Calculated properties

| Crystal | Space group | Functional | Volume [Å³ per atom] |
|---|---|---|---|
| IrWO₄ | I4₁md | r2SCAN | 11 |
| KLiTlSb | R3m | PBEsol | 31 |